{"formula": "Ca16PdAl12", "sg": "Cm", "xc": "DFT-r2SCAN", "magnetic moment [Bohr magnetons per atom]": 0.02}